O vacancy with two H inside, in amorphous InGaZnO (cation ratio In:Ga:Zn = 5:1:3), mean over sites; HISS + transition-state theory with r2SCAN prefactors (remark: a learned potential made the glass; not checked against measurements; a larger cell would probably lower r2SCAN's barrier at most sites); log10 of the lowest-barrier reaction rate (per second) from two H on metals to one H on metal and a hydroxyl at 100 °C in charge state 0: -6.2; log10 of the lowest-barrier reaction rate (per second) from two H on metals to one H on metal and a hydroxyl at 250 °C in charge state 0: -0.7; log10 of the lowest-barrier reaction rate (per second) from two H on metals to one H on metal and a hydroxyl at 400 °C in charge state 0: 2.4
interstitial H in amorphous In-Ga-Zn oxide (In:Ga:Zn = 2:1:1), mean over sites; HISS + transition-state theory with r2SCAN prefactors (remark: a learned potential made the glass; not checked against measurements); log10 proton hopping rate [s⁻¹], lowest-Ea jump to a neighboring O, charge +1, 100 °C: 3.7; log10 proton hopping rate [s⁻¹], lowest-Ea jump to a neighboring O, charge +1, 250 °C: 6.3; log10 proton hopping rate [s⁻¹], lowest-Ea jump to a neighboring O, charge +1, 400 °C: 7.8
interstitial H in amorphous Ga-Zn oxide (Ga:Zn = 1:2), mean over sites; DD-PBE0 + transition-state theory with r2SCAN prefactors (remark: a learned potential made the glass; not checked against measurements); log10 proton hopping rate [s⁻¹], lowest-Ea jump to a neighboring O, charge +1, 100 °C: 5.7; log10 proton hopping rate [s⁻¹], lowest-Ea jump to a neighboring O, charge +1, 250 °C: 7.8; log10 proton hopping rate [s⁻¹], lowest-Ea jump to a neighboring O, charge +1, 400 °C: 9.0
an interstitial H2 molecule in amorphous In-Zn oxide (In:Zn = 1:2), mean over sites beside voids; HISS + transition-state theory with r2SCAN prefactors (remark: a learned potential made the glass; not checked against measurements); lg of the lowest-barrier H₂ hop rate in s⁻¹ at 100 °C and charge 0: -3.4; lg of the lowest-barrier H₂ hop rate in s⁻¹ at 250 °C and charge 0: 1.1; lg of the lowest-barrier H₂ hop rate in s⁻¹ at 400 °C and charge 0: 3.6
H interstitial in amorphous In-Zn-O (In:Zn = 1:3), mean over sites; HISS + transition-state theory with r2SCAN prefactors (remark: a learned potential made the glass; not checked against measurements; only 7 of 28 sites gave a value; in r2SCAN it would probably ionise first at some sites; a larger cell would probably lower r2SCAN's barrier at most sites); base-10 logarithm of the transition-state-theory rate (per second) for metal-bound H to hydroxyl conversion over the lowest barrier, q = -1, 100 °C: -2.4; base-10 logarithm of the transition-state-theory rate (per second) for metal-bound H to hydroxyl conversion over the lowest barrier, q = -1, 250 °C: 2.1; base-10 logarithm of the transition-state-theory rate (per second) for metal-bound H to hydroxyl conversion over the lowest barrier, q = -1, 400 °C: 4.6
(H₂)_i in low-density a-InGaZnO₄ (ρ = 5.53 g cm⁻³), mean over sites beside voids; HISS + transition-state theory with r2SCAN prefactors (remark: a learned potential made the glass; not checked against measurements); log₁₀(k/s⁻¹), H₂ to M–H + hydroxyl via the lowest barrier, charge state 0, 100 °C: 1.9; log₁₀(k/s⁻¹), H₂ to M–H + hydroxyl via the lowest barrier, charge state 0, 250 °C: 4.6; log₁₀(k/s⁻¹), H₂ to M–H + hydroxyl via the lowest barrier, charge state 0, 400 °C: 6.1
O vacancy with two H inside, in amorphous InGaZnO (cation ratio In:Ga:Zn = 2:1:2), mean over sites; DD-PBE0 + transition-state theory with r2SCAN prefactors (remark: a learned potential made the glass; not checked against measurements; a larger cell would probably lower r2SCAN's barrier at some sites); lg of the lowest-barrier 2 metal–H → H₂ rate in s⁻¹, 0 charge state, 100 °C: -7.7; lg of the lowest-barrier 2 metal–H → H₂ rate in s⁻¹, 0 charge state, 250 °C: -1.6; lg of the lowest-barrier 2 metal–H → H₂ rate in s⁻¹, 0 charge state, 400 °C: 1.7
an O vacancy holding two H in amorphous In-Ga-Zn oxide (In:Ga:Zn = 4:1:1), mean over sites; HSE06 (relaxed in HSE06) + transition-state theory with r2SCAN prefactors (remark: a learned potential made the glass; not checked against measurements; in r2SCAN it would probably ionise first at some sites); log10 k_hop(100 °C) in s⁻¹, minimum-Ea H migration between metal cations, defect charge 0: 0.8; log10 k_hop(250 °C) in s⁻¹, minimum-Ea H migration between metal cations, defect charge 0: 4.3; log10 k_hop(400 °C) in s⁻¹, minimum-Ea H migration between metal cations, defect charge 0: 6.2
H₂ as a molecular interstitial in an amorphous Ga₂O₃ matrix, mean over sites beside voids; DD-PBE0 + transition-state theory with r2SCAN prefactors (remark: a learned potential made the glass; not checked against measurements); log₁₀(k/s⁻¹), H₂ to M–H + hydroxyl via the lowest barrier, charge state 0, 100 °C: 0.1; log₁₀(k/s⁻¹), H₂ to M–H + hydroxyl via the lowest barrier, charge state 0, 250 °C: 3.5; log₁₀(k/s⁻¹), H₂ to M–H + hydroxyl via the lowest barrier, charge state 0, 400 °C: 5.3
V_O+2H complex in a-InGaO (In:Ga = 1:5), mean over sites; HSE06 (relaxed in HSE06) + transition-state theory with r2SCAN prefactors (remark: a learned potential made the glass; not checked against measurements); lg of the lowest-barrier 2 metal–H → H₂ rate in s⁻¹, 0 charge state, 100 °C: -5.9; lg of the lowest-barrier 2 metal–H → H₂ rate in s⁻¹, 0 charge state, 250 °C: -0.3; lg of the lowest-barrier 2 metal–H → H₂ rate in s⁻¹, 0 charge state, 400 °C: 2.7
H_i defect in amorphous In-Ga-Zn oxide, cation ratio In:Ga:Zn = 1:4:1, mean over sites; r2SCAN + transition-state theory (remark: a learned potential made the glass; not checked against measurements; in r2SCAN it would probably ionise first at some sites); log10 k_hop(100 °C) in s⁻¹, minimum-Ea H migration between metal cations, defect charge -1: 1.2; log10 k_hop(250 °C) in s⁻¹, minimum-Ea H migration between metal cations, defect charge -1: 4.5; log10 k_hop(400 °C) in s⁻¹, minimum-Ea H migration between metal cations, defect charge -1: 6.4
O vacancy with two H inside, in amorphous InGaZnO (cation ratio In:Ga:Zn = 3:1:1), mean over sites; HISS + transition-state theory with r2SCAN prefactors (remark: a learned potential made the glass; not checked against measurements); log10 k_hop(100 °C) in s⁻¹, minimum-Ea H migration between metal cations, defect charge 0: 3.5; log10 k_hop(250 °C) in s⁻¹, minimum-Ea H migration between metal cations, defect charge 0: 6.2; log10 k_hop(400 °C) in s⁻¹, minimum-Ea H migration between metal cations, defect charge 0: 7.7
H_i defect in amorphous In-Ga-Zn oxide, cation ratio In:Ga:Zn = 3:1:2, mean over sites; HSE06 (relaxed in HSE06) + transition-state theory with r2SCAN prefactors (remark: a learned potential made the glass; not checked against measurements); log10 proton hopping rate [s⁻¹], lowest-Ea jump to a neighboring O, charge +1, 100 °C: 4.3; log10 proton hopping rate [s⁻¹], lowest-Ea jump to a neighboring O, charge +1, 250 °C: 6.7; log10 proton hopping rate [s⁻¹], lowest-Ea jump to a neighboring O, charge +1, 400 °C: 8.1
one H atom captured in an O vacancy in a-InGaZnO_x (In:Ga:Zn = 2:1:3), mean over sites; HSE06 (relaxed in HSE06) + transition-state theory with r2SCAN prefactors (remark: a learned potential made the glass; not checked against measurements; in r2SCAN it would probably ionise first at some sites); log10 k_hop(100 °C) in s⁻¹, minimum-Ea H migration between metal cations, defect charge +1: -10.3; log10 k_hop(250 °C) in s⁻¹, minimum-Ea H migration between metal cations, defect charge +1: -3.6; log10 k_hop(400 °C) in s⁻¹, minimum-Ea H migration between metal cations, defect charge +1: 0.2
one H atom captured in an O vacancy in a-InGaZnO_x (In:Ga:Zn = 1:3:6), mean over sites; r2SCAN + transition-state theory (remark: a learned potential made the glass; not checked against measurements); log10 k_hop(100 °C) in s⁻¹, minimum-Ea H migration between metal cations, defect charge +1: -6.5; log10 k_hop(250 °C) in s⁻¹, minimum-Ea H migration between metal cations, defect charge +1: -0.9; log10 k_hop(400 °C) in s⁻¹, minimum-Ea H migration between metal cations, defect charge +1: 2.2
H interstitial in amorphous Ga-Zn-O (Ga:Zn = 5:1), mean over sites; r2SCAN + transition-state theory (remark: a learned potential made the glass; not checked against measurements); log10 k_hop(100 °C) in s⁻¹, minimum-Ea H migration between metal cations, defect charge -1: 2.3; log10 k_hop(250 °C) in s⁻¹, minimum-Ea H migration between metal cations, defect charge -1: 5.4; log10 k_hop(400 °C) in s⁻¹, minimum-Ea H migration between metal cations, defect charge -1: 7.1
H_i defect in amorphous In-Ga-Zn oxide, cation ratio In:Ga:Zn = 10:1:1, mean over sites; r2SCAN + transition-state theory (remark: a learned potential made the glass; not checked against measurements); log10 proton hopping rate [s⁻¹], lowest-Ea jump to a neighboring O, charge +1, 100 °C: 5.2; log10 proton hopping rate [s⁻¹], lowest-Ea jump to a neighboring O, charge +1, 250 °C: 7.4; log10 proton hopping rate [s⁻¹], lowest-Ea jump to a neighboring O, charge +1, 400 °C: 8.7
interstitial molecular H₂ in amorphous gallium zinc oxide (Ga:Zn = 1:1), mean over sites beside voids; HSE06 (relaxed in HSE06) + transition-state theory with r2SCAN prefactors (remark: a learned potential made the glass; not checked against measurements); log₁₀(k/s⁻¹), H₂ to M–H + hydroxyl via the lowest barrier, charge state 0, 100 °C: 3.6; log₁₀(k/s⁻¹), H₂ to M–H + hydroxyl via the lowest barrier, charge state 0, 250 °C: 5.9; log₁₀(k/s⁻¹), H₂ to M–H + hydroxyl via the lowest barrier, charge state 0, 400 °C: 7.2
an O vacancy holding one H in amorphous In-Ga-Zn oxide (In:Ga:Zn = 1:1:4), mean over sites; HSE06 + transition-state theory with r2SCAN prefactors (remark: a learned potential made the glass; not checked against measurements; in r2SCAN it would probably ionise first at some sites); base-10 logarithm of the transition-state-theory rate (per second) for metal-bound H to hydroxyl conversion over the lowest barrier, q = +1, 100 °C: -3.7; base-10 logarithm of the transition-state-theory rate (per second) for metal-bound H to hydroxyl conversion over the lowest barrier, q = +1, 250 °C: 1.1; base-10 logarithm of the transition-state-theory rate (per second) for metal-bound H to hydroxyl conversion over the lowest barrier, q = +1, 400 °C: 3.8
an O vacancy in amorphous In-Zn oxide (In:Zn = 5:1), mean over sites; HISS + transition-state theory with r2SCAN prefactors (remark: a learned potential made the glass; not checked against measurements); log10 k_hop(100 °C) in s⁻¹, minimum-Em vacancy jump, vacancy charge +2: 4.9; log10 k_hop(250 °C) in s⁻¹, minimum-Em vacancy jump, vacancy charge +2: 7.0; log10 k_hop(400 °C) in s⁻¹, minimum-Em vacancy jump, vacancy charge +2: 8.3
H_i defect in amorphous In-Ga-Zn oxide, cation ratio In:Ga:Zn = 3:2:1, mean over sites; HSE06 + transition-state theory with r2SCAN prefactors (remark: a learned potential made the glass; not checked against measurements; only 14 of 32 sites gave a value; in r2SCAN it would probably ionise first at some sites; a larger cell would probably lower r2SCAN's barrier at some sites); base-10 logarithm of the transition-state-theory rate (per second) for metal-bound H to hydroxyl conversion over the lowest barrier, q = -1, 100 °C: 1.7; base-10 logarithm of the transition-state-theory rate (per second) for metal-bound H to hydroxyl conversion over the lowest barrier, q = -1, 250 °C: 4.9; base-10 logarithm of the transition-state-theory rate (per second) for metal-bound H to hydroxyl conversion over the lowest barrier, q = -1, 400 °C: 6.8
V_O+2H complex in a-InGaO (In:Ga = 2:1), mean over sites; HSE06 (relaxed in HSE06) + transition-state theory with r2SCAN prefactors (remark: a learned potential made the glass; not checked against measurements; in r2SCAN it would probably ionise first at most sites); log10 k_hop(100 °C) in s⁻¹, minimum-Ea H migration between metal cations, defect charge 0: 0.8; log10 k_hop(250 °C) in s⁻¹, minimum-Ea H migration between metal cations, defect charge 0: 4.4; log10 k_hop(400 °C) in s⁻¹, minimum-Ea H migration between metal cations, defect charge 0: 6.3
hydrogen interstitial (H_i) in amorphous In₂O₃, mean over sites; HSE06 + transition-state theory with r2SCAN prefactors (remark: a learned potential made the glass; not checked against measurements); log10 proton hopping rate [s⁻¹], lowest-Ea jump to a neighboring O, charge +1, 100 °C: 6.6; log10 proton hopping rate [s⁻¹], lowest-Ea jump to a neighboring O, charge +1, 250 °C: 8.4; log10 proton hopping rate [s⁻¹], lowest-Ea jump to a neighboring O, charge +1, 400 °C: 9.3
O vacancy with two H inside, in amorphous InGaZnO (cation ratio In:Ga:Zn = 5:1:6), mean over sites; HSE06 + transition-state theory with r2SCAN prefactors (remark: a learned potential made the glass; not checked against measurements; a larger cell would probably lower r2SCAN's barrier at some sites); lg of the lowest-barrier 2 metal–H → H₂ rate in s⁻¹, 0 charge state, 100 °C: -5.5; lg of the lowest-barrier 2 metal–H → H₂ rate in s⁻¹, 0 charge state, 250 °C: -0.1; lg of the lowest-barrier 2 metal–H → H₂ rate in s⁻¹, 0 charge state, 400 °C: 3.0